DFT results

Task: estimate the r²SCAN result for La2RhGa2 (C2/m, monoclinic).
Answer: absorption cross section per particle volume (C_abs/V) for a small sphere immersed in water, 400 to 700 nm 16 μm²/μm³ and absorption cross section per particle volume (C_abs/V) for a small sphere immersed in water, 700 to 1350 nm 5.1 μm²/μm³

Q: What does r²SCAN give for YNiCu (Pmma, orthorhombic)?
A: The absorption cross section per particle volume (C_abs/V) for a small sphere immersed in water, 400 to 700 nm is 17 μm²/μm³ and the absorption cross section per particle volume (C_abs/V) for a small sphere immersed in water, 700 to 1350 nm is 5.5 μm²/μm³.

Task: estimate the r²SCAN result for Mg6PtAu (R-3m, rhombohedral).
Answer: absorption cross section per particle volume (C_abs/V) for a small sphere immersed in water, 400 to 700 nm 14 μm²/μm³ and absorption cross section per particle volume (C_abs/V) for a small sphere immersed in water, 700 to 1350 nm 6.7 μm²/μm³

Q: What does r²SCAN give for Mg3Pd3In (R-3m, rhombohedral)?
A: The absorption cross section per particle volume (C_abs/V) for a small sphere immersed in water, 400 to 700 nm is 34 μm²/μm³ and the absorption cross section per particle volume (C_abs/V) for a small sphere immersed in water, 700 to 1350 nm is 2.7 μm²/μm³.

Task: estimate the r²SCAN result for MgRuSn4 (I4/mcm, tetragonal).
Answer: absorption cross section per particle volume (C_abs/V) for a small sphere immersed in water, 400 to 700 nm 9.0 μm²/μm³ and absorption cross section per particle volume (C_abs/V) for a small sphere immersed in water, 700 to 1350 nm 2.0 μm²/μm³

Task: estimate the r²SCAN result for Au2InBi (R-3m, rhombohedral).
Answer: absorption cross section per particle volume (C_abs/V) for a small sphere immersed in water, 400 to 700 nm 9.2 μm²/μm³ and absorption cross section per particle volume (C_abs/V) for a small sphere immersed in water, 700 to 1350 nm 1.7 μm²/μm³

Q: What does r²SCAN give for Ni9InSi2 (P4/mmm, tetragonal)?
A: The absorption cross section per particle volume (C_abs/V) for a small sphere immersed in water, 400 to 700 nm is 18 μm²/μm³ and the absorption cross section per particle volume (C_abs/V) for a small sphere immersed in water, 700 to 1350 nm is 2.7 μm²/μm³.

Task: estimate the r²SCAN result for ScHf2Pd9 (P4/mmm, tetragonal).
Answer: absorption cross section per particle volume (C_abs/V) for a small sphere immersed in water, 400 to 700 nm 6.3 μm²/μm³ and absorption cross section per particle volume (C_abs/V) for a small sphere immersed in water, 700 to 1350 nm 1.1 μm²/μm³